Computed values

We ran ωB97M-V/SMD//B3LYP-D4 on TS2 for Sn–O bond cleavage in Sn(OH)$_3$-OSn(OH)$_3$ (SnO$_2$ cluster model) by aqueous HF$_2$⁻ (3 further explicit waters, etchant at 1 mol/L, a path on which the metal first binds the new group; at this point: Sn-F forms) and found that its WBI(Sn–O_leaving) is 0.40, its IAO net charge q(Sn) of the central atom is 2.01 e, its q$_{IAO}$(leaving O) is -0.86 e and its WBI(Sn–F, forming) is 0.07.
We ran ωB97M-V/SMD//B3LYP-D4 on the first intermediate on the reaction profile for Sn-O bond breaking in water with H$_3$PO$_4$ as the etchant (SnO$_2$ represented by the Sn(OH)$_3$-OSn(OH)$_3$ cluster) (2 further explicit waters, etchant at 1 mol/L, a path on which the metal first binds the new group; at this point: with the bond whole and a new group other than water on the metal) and found that its WBI(Sn–O_leaving) is 0.39, its IAO net charge q(Sn) of the central atom is 2.00 e and its q$_{IAO}$(leaving O) is -0.84 e.
When the first intermediate in the aqueous cleavage of the Sn-O bond of Sn(OH)3-OSn(OH)3 (a cluster model of SnO2) by HF2⁻ (4 further explicit waters, etchant at 1 mol/L, a path on which the metal first binds the new group; at this point: with the bond whole and a new group other than water on the metal) is calculated with ωB97M-V/SMD//B3LYP-D4, the WBI(Sn–O_leaving) is 0.40, the IAO net charge q(Sn) of the central atom is 1.98 e, the q$_{IAO}$(leaving O) is -0.86 e and the Wiberg bond index (WBI) for the new Sn-F bond is 0.45.